Calculated properties

Formula & Symmetry & System & Method & Remark & Result \\
\hline
amorphous oxide of Ga and Zn in the atomic ratio 1:2 & - & Ga atom (bonded to 4 O at 1.81 to 1.89 Å) (the higher in coupling of 2 such), melt-quench model no. 4, without defects & LAK on r2SCAN geometries & such values missed their lab check; a learned potential made the glass & ⁷¹Ga C_Q 15.3 MHz \\
AlN2Ti & I4_1/amd, no. 141 & P bound to the Ti vacancy, P coordinated to 3 N, one Al atom shifted from its own site onto the Ti sublattice & RPBE on rescaled r2SCAN geometries & not checked against measurements; the small cell strains the interstitial, raising its energy; the lone vacancy reconstructs, with one Al atom moved from its own site to a site of Ti & binding energy Eb between the vacancy and the P interstitial (zero-point vibrations omitted, positive if binding is favourable) 3.35 eV; Eb(P–vacancy) for interstitial P (positive = bound, incl. r²SCAN ZPE) 3.37 eV \\
α-cristobalite SiO2(101) surface with 4.9 single silanol groups per nm² & - & band of the O-H stretch of hydrogen-bonded OH bonded to Si (the lower in wavenumber of 2 such; one mode per cell) at the reacting site after the step O-H* + SiMe3(NEt2) → O-SiMe2(NEt2)* + CH4, 1.6 nm² supercell & rev-vdW-DF2 & the product may have lower forms & avg. bond length (stretching bonds) 1.048 Å \\
the reaction (CH3)3CNH2* → CH3C(CH2)(CH3)NH2* + H* on Ru(0001) precovered with 1.3 cod per nm² & - & 1.59 nm² cell, cod: 1,5-cyclooctadiene & harmonic transition-state theory on RPBE//rev-vdW-DF2 & may be too fast, as any rise to the separated fragments isn't counted & log10(k1/s⁻¹), forward step, T = 200 °C 4.6; log10(k1/s⁻¹), forward step, T = 300 °C 6.0; log10(k1/s⁻¹), forward step, T = 400 °C 7.0 \\
Si-terminated bare CoSi2(111) surface (outermost trilayer Si-Co-Si) & - & surface Co atom (bonded to H and 7 Si, and to B of the adsorbate; 0.4 Å below the adsorbate-free surface's top heavy atom) beside intact adsorbed BH3, adsorbed at a surface density of 0.91 × 10¹⁴ per cm² & RPBE ΔSCF on r2SCAN+rVV10 geometries & its lab check passed, but had no case like this & binding energy offset of the cobalt 2p3/2 photoemission peak from the substrate's own peak -0.08 eV \\
encounter complex of Rh(CH2CHCH2)(CO) and SiHCl3 en route to the oxidative-addition product RhH(CH2CHCH2)(SiCl3)(CO) in the gas phase & - & singlet state & ωB97X-D3(BJ) & - & interatomic distance R(Si-H) for the bond cleaved during the reaction 1.47 Å; Si–H Mayer BO (bond cleaved in the reaction) 0.95; Rh–Si distance (bond formed in the reaction) 2.25 Å; Mayer bond order of the Rh–Si bond formed in the reaction 0.93; Rh–H distance (bond formed in the reaction) 3.24 Å; Mayer bond order of the Rh–H bond formed in the reaction 0.00 \\
amorphous oxide of In and Ga in the atomic ratio 3:1 & - & O atom (neighbours Ga at 1.87 Å (which has 4 O), Ga at 1.92 Å (4 O), In at 2.33 Å (6 O), In at 2.34 Å (5 O); 2.58 Å from the defect) at an O vacancy (charge +2; the missing O was bonded to 2 In and 2 Ga; nearest metals Ga at 2.2 Å, Ga at 2.3 Å, In at 2.3 Å, In at 2.4 Å and Ga at 3.6 Å) & LAK ΔSCF on r2SCAN geometries & not checked against measurements; a learned potential made the glass; without the cell's charged background, about 0.2 eV higher per unit of positive charge & EB(O 1s) − ⟨EB(O 1s, defect-free film)⟩ 0.93 eV \\
one adsorbed Mg atom at a B-type step (triangular, {111}-like step face) on Mg(0001) & - & - & transition-state theory on r2SCAN+rVV10 & this method missed its lab check on barriers & ledge-diffusion hop rate per path along the step bottom at 25 °C 8e+09 s⁻¹; ledge-diffusion hop rate per path along the step bottom at 100 °C 2.5e+10 s⁻¹; ledge-diffusion hop rate per path along the step bottom at 250 °C 9.5e+10 s⁻¹ \\
3C-CSi & F-43m, no. 216 & fluorine substitutional on carbon, spin-polarized, total moment 0 μB at charge state +3 and 1 μB at charge state +2 & DFT-HSE06 & - & (2+/3+) triple donor level above the valence band 1.10 eV; (2+/3+) triple donor level below the conduction band 1.12 eV \\
monoclinic ZrO2 & P21/c & Ga on Zr's site, net spin 1 μB at charge 0 and 0 μB at charge -1 & HISS & the same atoms are lower as another defect; such values missed their lab check & E(q = 0, Req of q = -1) − E(q = 0, Req of q = 0) 1.53 eV; Huang–Rhys factor in charge state 0, starting from the geometry of charge state -1 43; energy of the effective phonon mode at charge 0, 1D configuration coordinate for the 0/-1 transition 31 meV; E(q = -1, Req of q = 0) − E(q = -1, Req of q = -1) 1.58 eV; Huang–Rhys factor in charge state -1, starting from the geometry of charge state 0 44; energy of the effective phonon mode at charge -1, 1D configuration coordinate for the 0/-1 transition 32 meV \\
amorphous indium gallium zinc oxide with an atomic ratio of In:Ga:Zn = 1:3:6 & - & H atom (neighbours Ga at 1.60 Å (which has 4 O), Zn at 1.84 Å (4 O); nearest O at 2.32 and 2.49 Å) at an O vacancy with one H 3.7 Å away (charge -1; as H on metal; the missing O was bonded to 1 Ga and 3 Zn; the metals nearest to the vacant site are Ga at 1.3 Å, Ga at 1.7 Å, Zn at 2.3 Å, Zn at 3.3 Å and Zn at 3.4 Å) & HSE06 on r2SCAN geometries & such values missed their lab check, which had only other elements; a learned potential made the glass; metals trap two of the electrons, and in HSE06 such forms are almost never as stable as charge +1 & quadrupolar coupling C_Q(²H) 0.059 MHz; η (EFG) 0.58 \\
dissociation of adsorbed CH3OH into adsorbed CH2OH and H on Ir(111) with 1.9 preadsorbed Cp ligands per nm² & - & 1.61 nm² surface supercell & r2SCAN+rVV10//rev-vdW-DF2 & not checked against measurements; the layer has a lower arrangement that the search missed & reaction energy for separately adsorbed reactants and products -0.42 eV \\
surface reaction CF4_ads → CF3_ads + F_ads on single-crystal Rh(100) & - & - & optB88-vdW//rev-vdW-DF2 & not checked against measurements & reaction energy for separately adsorbed reactants and products -0.52 eV \\
amorphous oxide of In and Zn in the atomic ratio 1:5 & - & metal with a share of the trapped electrons at interstitial H (charge -1; with two electrons trapped on metals) & LAK on r2SCAN geometries & such values missed their lab check; a learned potential made the glass; most sites may ionize in a larger cell; some sites include a lasting rearrangement of the glass; most sites are probably less stable than at charge +1 & mean absolute ⁶⁷Zn quadrupolar coupling constant C_Q over 30 sites where that atom is Zn 22.9 MHz; min abs(C_Q) of ⁶⁷Zn over 30 sites where the atom is Zn 7.8 MHz; maximum absolute nuclear quadrupole coupling constant C_Q of zinc-67 among 30 sites where that atom is zinc 45.6 MHz; spread (1 s.d.) in the absolute value of the nuclear quadrupole coupling constant C_Q of ⁶⁷Zn among 30 sites where the atom is zinc 12.1 MHz; size of the quadrupole coupling C_Q of ⁶⁷Zn, mean over the 6 sites where it's bonded to 2 O 42.9 MHz; size of the quadrupole coupling C_Q of ⁶⁷Zn, mean over the 24 sites where it's bonded to 3 O 18.0 MHz \\
pristine Al(111) & - & ordered monolayer of the sulfonic acid C12H26O3S (R-SO3H → RSO3* + ½ H2, R = dodecyl) & rev-vdW-DF2 & this kind of calculation missed its lab check & most stable coverage by energy per molecule (among 3.63, 4.15 and 4.84) 3.63 molecules/nm² \\
bare, unpassivated (001) surface of the monoclinic polymorph of HfO2 & - & surface Hf atom (bonded to H and 6 O; 1.1 Å below the adsorbate-free surface's top heavy atom) beside reacted trisilylamine (split into H8NSi3 (on Hf and O) and H (on Hf)), adsorbed at a surface density of 0.95 × 10¹⁴ per cm² & PBEsol ΔSCF on r2SCAN+rVV10 geometries & its lab check passed, but had no case like this; the surface is metastable, as it has a lower form; other products may be lower; less sure for a transition metal in a compound & binding energy offset of the hafnium 4f7/2 photoemission peak from the substrate's own peak 0.00 eV \\
second transition state in the aqueous oxidation of the Si-C bond of Si(OSiH3)(OH)2-CH3 (a cluster model of a low-k organosilicate) by H2O2 & - & 3 further explicit waters, etchant at 1 mol/L, multistep oxidation; at this point: C-O forms, Si-C breaks and O-O breaks & ωB97M-V/SMD//B3LYP-D4 & probably too high, as this functional overestimates saddles with a long O-O bond & Wiberg bond index of the Si–C bond to the leaving group 0.55; partial charge on the central Si from IAO population analysis 1.82 e; leaving C atom charge (IAO) -0.80 e \\
amorphous indium gallium zinc oxide with an atomic ratio of In:Ga:Zn = 10:1:1 & - & O atom (bonded to 3 In and 1 Zn; 3.96 Å from the defect) at an O vacancy (charge +2; the missing O was bonded to 4 In; nearest metals In at 2.1 Å, In at 2.2 Å, In at 2.5 Å, In at 2.7 Å and In at 3.0 Å) & HSE06 on r2SCAN geometries & such values missed their lab check; a learned potential made the glass; includes a lasting rearrangement of the glass & electric quadrupole coupling constant C_Q of the O-17 nucleus -2.80 MHz \\
amorphous oxide of In and Zn in the atomic ratio 1:2 & - & O atom (bonded to 2 In and 2 Zn; to 2 In and 1 Zn without the defect; 3.20 Å from the defect) at interstitial H (charge -1; as a hydroxyl; nearest metals Zn at 2.5 Å, Zn at 2.6 Å, Zn at 2.7 Å, Zn at 2.8 Å and Zn at 2.9 Å) & DFT-r2SCAN & such values missed their lab check; a learned potential made the glass; it may ionize in a larger cell; metals trap two of the electrons, and in HSE06 such forms are almost never as stable as charge +1; includes a lasting rearrangement of the glass & electric quadrupole coupling constant C_Q of the O-17 nucleus 2.43 MHz; η (EFG) 0.82 \\
solid Cu2(C10H21N2)2 (C10H21N2 has SMILES CCC(C)N=C(C)[N-]C(C)CC) & - & ordered representation of a disordered molecular crystal, in space group C2/c, primitive cell containing 2 formula units & rev-vdW-DF2 & this method missed its lab check on differences between like compounds; melting and decomposition are ignored; this method overstates metal-organics' vapor pressures, on average over tenfold; the crystal's structure is less sure, from a coarse mesh; a very soft mode may overstate the entropy and pressure; this functional's sublimation energies depend on the pseudopotentials & log10 of the vapor pressure in Pa at 125 °C 0.0 \\
surface reaction CHCC* → CH* + C2* on the N termination of ε-phase TaN(10-11) & - & - & optB88-vdW//rev-vdW-DF2 & not checked against measurements & reaction energy for separately adsorbed reactants and products -0.73 eV \\
interstitial O near the interface of ZrO2/SiO2 on Si(001) & - & 0.2 Å into the amorphous SiO2 from interface 3, the second interface of SiO2 with ZrO2, bonded to 1 O + 2 Zr at charge 0, bonded to 2 Zr at charge -2 & DFT-HSE06 & one site in one model; one charge is only metastable; the defect moves or rebonds away from this site; not converged with the cell's size; its depth differs with its charge; this method missed its lab check; includes rebonding & mass-weighted distortion ΔQ (0/-2) 16.5 amu^½ Å \\
gas-phase dissociative ionization e⁻ + V(NtBu)H3 → V(NtBu)H2⁺ (rearranged) + H + 2 e⁻ & - & - & B2GP-PLYP-D3(BJ)//ωB97X-D3(BJ) & not checked against measurements; spin-contaminated & 0 K thermochemical threshold energy 9.22 eV \\
monoclinic HfO2, space group P21/c, with Sc on 6.25% and W on 3.12% of cation sites & - & stress-free, Hf29Sc2WO64 SQS supercell, one configuration & r2SCAN+rVV10 & not checked against measurements & energy difference from the polar Pca2_1 phase, E − E(Pca2_1) -43.2 meV per formula unit \\